Simulation summary

Q: What does r²SCAN give for Hf on Al's site in alpha-Al2O3 (space group R-3c) (charge -1)?
A: The on-site force constant of Hf along the softest direction is 29.4 eV/Å², the on-site force constant of Hf along the intermediate principal axis is 35.4 eV/Å² and the maximum principal value of the onsite force-constant tensor Φii of the hafnium atom is 35.4 eV/Å².